Relaxed structures from a DFT study of interstitial Ag at the Lomer edge dislocation in Ge (Fd-3m)

They can include metastable forms and reference structures, such as a clean host or a free molecule. Learned potentials proposed many of the starting structures, and made any amorphous part.

The defect in the dipole's cell (AgGe560, net moment 0.2 μB), relaxed in r2SCAN:
561
Lattice="19.962 -20.1924 -2.0262 19.9653 20.1924 1.9898 0 0 16.0607" pbc="T T T"
Ge 30.609 -4.807 -0.06
Ge 20.061 -18.032 -0.016
Ge 22.163 -16.587 -0.02
Ge 18.189 -16.538 -0.013
Ge 20.493 -12.269 -0.017
Ge 24.505 -12.271 -0.022
Ge 16.586 -12.213 -0.012
Ge 12.657 -12.088 -0.009
Ge 10.643 -10.765 -0.008
Ge 14.662 -10.766 -0.012
Ge 18.56 -10.795 -0.015
Ge 22.503 -10.821 -0.021
Ge 26.573 -10.848 -0.026
Ge 8.649 -6.774 -0.006
Ge 12.644 -6.772 -0.01
Ge 16.52 -6.609 -0.012
Ge 20.393 -6.495 -0.018
Ge 24.421 -6.462 -0.026
Ge 28.549 -6.323 -0.032
Ge 32.668 -6.323 -0.036
Ge 10.646 -5.475 -0.008
Ge 6.786 -5.265 -0.006
Ge 14.508 -5.265 -0.011
Ge 18.356 -5.058 -0.016
Ge 22.333 -5.037 -0.02
Ge 26.391 -4.968 -0.037
Ge 34.826 -4.966 -0.043
Ge 9.403 -1.311 -0.008
Ge 11.894 -1.311 -0.009
Ge 5.646 -0.822 -0.003
Ge 15.649 -0.821 -0.014
Ge 1.625 -0.746 -0.002
Ge 19.668 -0.747 -0.018
Ge 23.679 -0.697 -0.023
Ge 37.532 -0.694 -0.039
Ge 27.708 -0.525 -0.043
Ge 33.492 -0.529 -0.049
Ag 30.587 -0.861 1.098
Ge 19.697 -19.44 1.991
Ge 22.341 -15.155 1.989
Ge 18.365 -15.125 1.995
Ge 20.402 -13.694 1.991
Ge 24.431 -13.737 1.985
Ge 16.522 -13.582 1.997
Ge 10.645 -9.429 2
Ge 14.662 -9.426 1.996
Ge 18.559 -9.4 1.993
Ge 22.501 -9.37 1.988
Ge 26.57 -9.347 1.983
Ge 30.608 -9.337 1.98
Ge 8.632 -8.105 2.001
Ge 12.657 -8.104 1.998
Ge 16.587 -7.98 1.995
Ge 20.489 -7.922 1.991
Ge 24.502 -7.922 1.986
Ge 28.583 -7.831 1.981
Ge 10.648 -4.174 2
Ge 6.876 -3.905 2.002
Ge 14.422 -3.904 1.997
Ge 18.169 -3.642 1.992
Ge 22.138 -3.608 1.988
Ge 26.207 -3.529 1.978
Ge 35.009 -3.524 1.971
Ge 30.616 -3.332 1.974
Ge 8.876 -2.598 2
Ge 12.42 -2.6 1.999
Ge 5.199 -2.218 2.004
Ge 16.098 -2.217 1.994
Ge 20.042 -2.15 1.99
Ge 24.04 -2.105 1.988
Ge 37.178 -2.105 1.972
Ge 28.113 -1.936 1.982
Ge 33.09 -1.945 1.975
Ge 8.281 1.972 2.002
Ge 13.015 1.972 1.996
Ge 4.115 2.114 2.007
Ge 17.176 2.115 1.991
Ge 21.186 2.161 1.989
Ge 25.121 2.238 1.993
Ge 36.086 2.236 1.983
Ge 28.824 2.62 2.008
Ge 32.385 2.616 2.007
Ge 10.647 3.243 1.999
Ge 6.31 3.498 2.003
Ge 14.982 3.501 1.995
Ge 19.086 3.61 1.991
Ge 23.054 3.658 1.991
Ge 26.811 3.911 1.987
Ge 34.396 3.91 1.983
Ge 30.605 4.181 1.987
Ge 8.623 7.827 2
Ge 12.67 7.828 1.997
Ge 16.748 7.924 1.993
Ge 20.758 7.927 1.989
Ge 24.665 7.98 1.985
Ge 28.595 8.103 1.984
Ge 10.646 9.336 1.997
Ge 14.68 9.347 1.995
Ge 18.749 9.375 1.991
Ge 22.692 9.4 1.986
Ge 26.59 9.425 1.985
Ge 24.74 13.583 1.985
Ge 16.837 13.734 1.99
Ge 20.865 13.699 1.989
Ge 22.903 15.134 1.987
Ge 18.925 15.158 1.99
Ge 20.056 -18.033 3.999
Ge 22.16 -16.589 3.996
Ge 18.182 -16.543 4.001
Ge 20.493 -12.269 3.999
Ge 24.505 -12.271 3.993
Ge 16.587 -12.211 4.005
Ge 12.658 -12.087 4.007
Ge 10.643 -10.765 4.008
Ge 14.662 -10.765 4.005
Ge 18.561 -10.794 4.002
Ge 22.503 -10.821 3.996
Ge 26.573 -10.848 3.991
Ge 8.649 -6.774 4.009
Ge 12.644 -6.773 4.006
Ge 16.519 -6.61 4.004
Ge 20.393 -6.496 3.999
Ge 24.422 -6.46 3.994
Ge 28.549 -6.314 3.988
Ge 32.666 -6.313 3.986
Ge 10.646 -5.475 4.007
Ge 6.786 -5.266 4.009
Ge 14.508 -5.266 4.005
Ge 18.356 -5.059 4
Ge 22.333 -5.037 3.997
Ge 26.392 -4.963 3.999
Ge 34.825 -4.961 3.991
Ge 30.608 -4.784 4.042
Ge 9.402 -1.311 4.007
Ge 11.894 -1.31 4.006
Ge 5.643 -0.822 4.012
Ge 15.653 -0.821 4.001
Ge 1.616 -0.746 4.015
Ge 19.676 -0.747 3.999
Ge 23.701 -0.694 3.999
Ge 37.51 -0.691 3.983
Ge 27.782 -0.538 4.006
Ge 33.424 -0.54 3.998
Ge 7.87 0.557 4.01
Ge 13.426 0.558 4.003
Ge 3.769 0.697 4.014
Ge 17.525 0.701 3.998
Ge 21.552 0.756 3.996
Ge 25.562 0.839 4
Ge 35.645 0.836 3.989
Ge 29.353 1.3 3.99
Ge 31.855 1.299 3.989
Ge 10.647 4.778 4.007
Ge 6.441 4.96 4.011
Ge 14.851 4.961 4.002
Ge 18.908 5.041 3.999
Ge 22.881 5.07 3.998
Ge 26.738 5.269 3.997
Ge 34.474 5.269 3.993
Ge 30.608 5.482 3.996
Ge 8.598 6.311 4.008
Ge 12.695 6.313 4.005
Ge 16.82 6.46 4.002
Ge 20.846 6.503 3.998
Ge 24.725 6.612 3.995
Ge 28.606 6.773 3.993
Ge 32.608 6.775 3.989
Ge 14.685 10.849 4.004
Ge 18.754 10.825 3.999
Ge 22.696 10.795 3.994
Ge 26.593 10.765 3.993
Ge 24.669 12.212 3.993
Ge 16.752 12.274 4.001
Ge 20.766 12.273 3.996
Ge 12.67 12.363 4.004
Ge 19.122 16.589 4
Ge 23.093 16.55 3.996
Ge 21.22 18.041 3.996
Ge 19.691 -19.442 6.006
Ge 22.34 -15.155 6.003
Ge 18.362 -15.128 6.009
Ge 20.4 -13.696 6.006
Ge 24.43 -13.737 6.001
Ge 16.518 -13.585 6.01
Ge 10.645 -9.429 6.016
Ge 14.662 -9.426 6.013
Ge 18.559 -9.401 6.01
Ge 22.501 -9.37 6.004
Ge 26.571 -9.345 5.998
Ge 30.608 -9.333 5.996
Ge 8.632 -8.105 6.017
Ge 12.657 -8.104 6.014
Ge 16.587 -7.981 6.011
Ge 20.489 -7.922 6.008
Ge 24.502 -7.922 6.003
Ge 28.583 -7.825 6.001
Ge 10.647 -4.173 6.015
Ge 6.874 -3.904 6.016
Ge 14.424 -3.903 6.012
Ge 18.173 -3.641 6.007
Ge 22.149 -3.604 6.004
Ge 26.254 -3.495 6.001
Ge 34.96 -3.493 5.994
Ge 30.605 -3.213 6.014
Ge 8.875 -2.598 6.015
Ge 12.42 -2.6 6.014
Ge 5.196 -2.219 6.019
Ge 16.101 -2.217 6.009
Ge 20.048 -2.152 6.006
Ge 24.058 -2.109 6.005
Ge 37.157 -2.109 5.989
Ge 28.219 -1.964 6.002
Ge 32.991 -1.966 5.996
Ge 8.28 1.972 6.018
Ge 13.016 1.972 6.011
Ge 4.113 2.114 6.022
Ge 17.178 2.115 6.006
Ge 21.19 2.159 6.005
Ge 25.131 2.229 6.007
Ge 36.077 2.229 5.997
Ge 28.831 2.597 6.001
Ge 32.379 2.595 6
Ge 10.647 3.242 6.014
Ge 6.309 3.498 6.018
Ge 14.984 3.501 6.01
Ge 19.089 3.609 6.007
Ge 23.061 3.653 6.005
Ge 26.823 3.899 5.999
Ge 34.385 3.9 5.995
Ge 30.606 4.169 5.995
Ge 8.623 7.827 6.016
Ge 12.67 7.829 6.013
Ge 16.748 7.924 6.009
Ge 20.758 7.928 6.005
Ge 24.664 7.982 6.002
Ge 28.595 8.104 6.001
Ge 10.646 9.337 6.015
Ge 14.681 9.348 6.012
Ge 18.749 9.376 6.008
Ge 22.691 9.401 6.003
Ge 26.59 9.426 6.001
Ge 24.74 13.583 6.001
Ge 16.835 13.737 6.011
Ge 20.865 13.699 6.006
Ge 22.903 15.134 6.003
Ge 18.926 15.158 6.008
Ge 20.056 -18.034 8.012
Ge 22.159 -16.589 8.01
Ge 18.179 -16.547 8.013
Ge 20.494 -12.268 8.013
Ge 24.505 -12.27 8.008
Ge 16.584 -12.216 8.02
Ge 12.656 -12.092 8.021
Ge 10.643 -10.768 8.023
Ge 14.66 -10.768 8.019
Ge 18.558 -10.797 8.017
Ge 22.503 -10.82 8.01
Ge 26.574 -10.846 8.006
Ge 8.649 -6.773 8.024
Ge 12.644 -6.772 8.02
Ge 16.52 -6.609 8.018
Ge 20.395 -6.494 8.013
Ge 24.426 -6.455 8.008
Ge 28.555 -6.304 8.005
Ge 32.659 -6.303 8.002
Ge 10.646 -5.475 8.022
Ge 6.785 -5.265 8.024
Ge 14.508 -5.265 8.02
Ge 18.357 -5.058 8.015
Ge 22.336 -5.036 8.011
Ge 26.396 -4.957 8.007
Ge 34.82 -4.956 8
Ge 30.607 -4.771 8.009
Ge 9.402 -1.311 8.022
Ge 11.894 -1.31 8.021
Ge 5.641 -0.822 8.027
Ge 15.655 -0.821 8.016
Ge 1.612 -0.746 8.03
Ge 19.681 -0.748 8.013
Ge 23.711 -0.695 8.012
Ge 37.502 -0.691 7.996
Ge 27.811 -0.552 8.01
Ge 33.398 -0.55 8.003
Ge 7.869 0.556 8.025
Ge 13.427 0.558 8.018
Ge 3.766 0.696 8.029
Ge 17.528 0.7 8.013
Ge 21.559 0.753 8.011
Ge 25.583 0.827 8.008
Ge 35.628 0.827 7.998
Ge 29.358 1.304 8.004
Ge 31.851 1.305 8.004
Ge 10.647 4.778 8.022
Ge 6.441 4.96 8.026
Ge 14.851 4.961 8.018
Ge 18.91 5.04 8.014
Ge 22.885 5.066 8.011
Ge 26.742 5.264 8.006
Ge 34.471 5.263 8.002
Ge 30.608 5.473 8.004
Ge 8.597 6.311 8.024
Ge 12.695 6.313 8.02
Ge 16.82 6.46 8.017
Ge 20.848 6.501 8.013
Ge 24.729 6.608 8.008
Ge 28.608 6.769 8.006
Ge 32.606 6.77 8.002
Ge 18.753 10.827 8.015
Ge 22.696 10.794 8.011
Ge 26.594 10.765 8.009
Ge 14.684 10.85 8.019
Ge 24.669 12.212 8.009
Ge 16.752 12.274 8.018
Ge 20.766 12.273 8.013
Ge 12.671 12.368 8.024
Ge 19.109 16.592 8.015
Ge 23.089 16.552 8.011
Ge 21.212 18.039 8.012
Ge 19.694 -19.441 10.02
Ge 22.341 -15.155 10.017
Ge 18.366 -15.125 10.017
Ge 20.402 -13.693 10.018
Ge 24.431 -13.737 10.014
Ge 16.517 -13.588 10.029
Ge 10.645 -9.429 10.03
Ge 14.662 -9.426 10.026
Ge 18.559 -9.4 10.023
Ge 22.502 -9.368 10.018
Ge 26.572 -9.342 10.014
Ge 30.608 -9.331 10.011
Ge 8.632 -8.105 10.031
Ge 12.657 -8.104 10.028
Ge 16.587 -7.981 10.025
Ge 20.489 -7.922 10.021
Ge 24.504 -7.919 10.015
Ge 28.584 -7.822 10.013
Ge 10.647 -4.173 10.03
Ge 6.874 -3.904 10.031
Ge 14.424 -3.903 10.027
Ge 18.174 -3.641 10.022
Ge 22.151 -3.603 10.018
Ge 26.257 -3.496 10.013
Ge 34.957 -3.493 10.006
Ge 30.606 -3.231 10.014
Ge 8.875 -2.598 10.03
Ge 12.42 -2.599 10.029
Ge 5.196 -2.219 10.034
Ge 16.101 -2.217 10.024
Ge 20.05 -2.152 10.021
Ge 24.062 -2.11 10.018
Ge 37.154 -2.11 10.002
Ge 28.227 -1.97 10.013
Ge 32.984 -1.971 10.006
Ge 8.28 1.972 10.032
Ge 13.016 1.972 10.026
Ge 4.112 2.113 10.037
Ge 17.179 2.114 10.02
Ge 21.191 2.158 10.017
Ge 25.138 2.224 10.014
Ge 36.071 2.224 10.005
Ge 28.829 2.601 10.006
Ge 32.382 2.599 10.005
Ge 10.647 3.242 10.029
Ge 6.308 3.497 10.033
Ge 14.984 3.5 10.025
Ge 19.09 3.608 10.021
Ge 23.066 3.648 10.017
Ge 26.823 3.901 10.014
Ge 34.386 3.901 10.011
Ge 30.606 4.169 10.011
Ge 8.624 7.829 10.031
Ge 12.669 7.83 10.028
Ge 16.748 7.925 10.024
Ge 20.757 7.929 10.018
Ge 24.667 7.978 10.017
Ge 28.597 8.099 10.014
Ge 10.646 9.339 10.03
Ge 14.68 9.349 10.027
Ge 18.748 9.376 10.021
Ge 22.693 9.398 10.018
Ge 26.592 9.423 10.016
Ge 24.739 13.584 10.016
Ge 16.83 13.742 10.024
Ge 20.863 13.701 10.02
Ge 22.901 15.135 10.018
Ge 18.922 15.159 10.022
Ge 20.06 -18.032 12.026
Ge 22.163 -16.588 12.025
Ge 18.191 -16.536 12.024
Ge 20.493 -12.269 12.027
Ge 24.504 -12.272 12.022
Ge 16.586 -12.212 12.033
Ge 12.657 -12.088 12.036
Ge 10.643 -10.765 12.037
Ge 14.661 -10.766 12.034
Ge 18.56 -10.795 12.031
Ge 22.502 -10.822 12.024
Ge 26.572 -10.849 12.018
Ge 8.649 -6.774 12.039
Ge 12.644 -6.772 12.035
Ge 16.52 -6.609 12.033
Ge 20.394 -6.495 12.027
Ge 24.426 -6.455 12.023
Ge 28.555 -6.304 12.022
Ge 32.659 -6.303 12.019
Ge 10.646 -5.475 12.037
Ge 6.785 -5.265 12.039
Ge 14.508 -5.265 12.034
Ge 18.357 -5.058 12.03
Ge 22.335 -5.036 12.025
Ge 26.396 -4.957 12.02
Ge 34.82 -4.955 12.013
Ge 30.607 -4.766 12.022
Ge 9.402 -1.311 12.037
Ge 11.894 -1.31 12.037
Ge 5.642 -0.822 12.042
Ge 15.653 -0.821 12.031
Ge 1.613 -0.746 12.044
Ge 19.679 -0.748 12.028
Ge 23.706 -0.695 12.023
Ge 37.506 -0.692 12.008
Ge 27.804 -0.556 12.017
Ge 33.405 -0.555 12.012
Ge 7.87 0.556 12.04
Ge 13.426 0.558 12.034
Ge 3.767 0.696 12.044
Ge 17.526 0.7 12.028
Ge 21.556 0.754 12.025
Ge 25.577 0.828 12.021
Ge 35.633 0.827 12.011
Ge 29.359 1.293 12.001
Ge 31.851 1.293 12.001
Ge 10.647 4.777 12.036
Ge 6.441 4.96 12.04
Ge 14.851 4.961 12.032
Ge 18.909 5.04 12.027
Ge 22.881 5.07 12.019
Ge 26.745 5.26 12.025
Ge 34.468 5.258 12.022
Ge 30.608 5.472 12.017
Ge 8.598 6.31 12.038
Ge 12.695 6.312 12.034
Ge 16.821 6.459 12.03
Ge 20.846 6.503 12.024
Ge 24.73 6.606 12.025
Ge 28.607 6.768 12.024
Ge 32.607 6.769 12.02
Ge 18.753 10.827 12.029
Ge 22.696 10.795 12.024
Ge 26.594 10.765 12.022
Ge 14.682 10.853 12.034
Ge 24.669 12.212 12.023
Ge 16.751 12.276 12.031
Ge 20.765 12.273 12.026
Ge 12.669 12.372 12.036
Ge 19.107 16.593 12.03
Ge 23.088 16.552 12.026
Ge 21.211 18.039 12.027
Ge 19.709 -19.439 14.035
Ge 22.341 -15.155 14.033
Ge 18.364 -15.126 14.038
Ge 20.401 -13.694 14.035
Ge 24.431 -13.737 14.03
Ge 16.52 -13.584 14.04
Ge 10.645 -9.428 14.045
Ge 14.662 -9.425 14.041
Ge 18.559 -9.4 14.039
Ge 22.5 -9.371 14.032
Ge 26.569 -9.348 14.026
Ge 30.608 -9.336 14.023
Ge 8.632 -8.105 14.047
Ge 12.657 -8.103 14.043
Ge 16.587 -7.98 14.04
Ge 20.489 -7.922 14.036
Ge 24.501 -7.924 14.027
Ge 28.581 -7.832 14.02
Ge 10.648 -4.174 14.045
Ge 6.874 -3.904 14.046
Ge 14.423 -3.904 14.042
Ge 18.171 -3.642 14.037
Ge 22.145 -3.605 14.032
Ge 26.246 -3.495 14.026
Ge 34.967 -3.492 14.02
Ge 30.605 -3.22 14.035
Ge 8.876 -2.598 14.045
Ge 12.42 -2.6 14.044
Ge 5.198 -2.219 14.049
Ge 16.099 -2.217 14.039
Ge 20.045 -2.152 14.036
Ge 24.052 -2.108 14.032
Ge 37.163 -2.108 14.016
Ge 28.208 -1.959 14.032
Ge 33 -1.962 14.025
Ge 8.281 1.972 14.047
Ge 13.015 1.972 14.041
Ge 17.176 2.116 14.035
Ge 21.186 2.16 14.031
Ge 25.115 2.237 14.015
Ge 36.092 2.235 14.007
Ge 28.84 2.599 13.995
Ge 32.37 2.594 13.998
Ge 10.647 3.242 14.044
Ge 6.31 3.498 14.048
Ge 14.983 3.501 14.04
Ge 19.087 3.61 14.035
Ge 23.053 3.661 14.026
Ge 26.821 3.894 14.036
Ge 34.387 3.893 14.033
Ge 30.607 4.174 14.033
Ge 8.623 7.827 14.045
Ge 12.67 7.829 14.041
Ge 16.749 7.923 14.037
Ge 20.759 7.926 14.033
Ge 24.665 7.981 14.03
Ge 28.596 8.103 14.029
Ge 10.646 9.337 14.042
Ge 14.682 9.346 14.039
Ge 18.75 9.374 14.035
Ge 22.691 9.4 14.031
Ge 26.59 9.425 14.03
Ge 24.739 13.583 14.03
Ge 16.83 13.742 14.039
Ge 20.864 13.7 14.035
Ge 22.902 15.134 14.033
Ge 18.923 15.159 14.036
Ge 4.115 2.114 14.051
Ge 13.424 0.558 16.049
Ge 17.52 0.701 16.043
Ge 21.541 0.757 16.04
Ge 25.512 0.863 16.03
Ge 35.693 0.858 16.021
Ge 14.851 4.961 16.047
Ge 18.908 5.041 16.043
Ge 22.882 5.068 16.039
Ge 26.741 5.267 16.037
Ge 34.471 5.266 16.033
Ge 30.608 5.478 16.038
Ge 12.695 6.312 16.049
Ge 16.82 6.46 16.046
Ge 20.847 6.502 16.042
Ge 24.727 6.61 16.037
Ge 28.607 6.773 16.037
Ge 32.607 6.774 16.033
Ge 14.686 10.846 16.046
Ge 18.755 10.824 16.043
Ge 22.696 10.795 16.039
Ge 26.594 10.765 16.038
Ge 24.669 12.212 16.038
Ge 16.754 12.271 16.043
Ge 20.766 12.273 16.041
Ge 12.674 12.361 16.043
Ge 19.113 16.591 16.044
Ge 23.09 16.551 16.041
Ge 21.215 18.04 16.042
Ge 7.872 0.557 16.055
Ge 3.774 0.697 16.059
Ge 29.303 1.334 16.053
Ge 31.898 1.329 16.055
Ge 10.647 4.777 16.052
Ge 6.441 4.959 16.056
Ge 8.598 6.311 16.053
